Within r2SCAN+D3(BJ)-ATM+SOC, Al1 Ba3 N3 (P6_3/m, No. 176) is found to have a formation energy per atom of -0.9 eV per atom.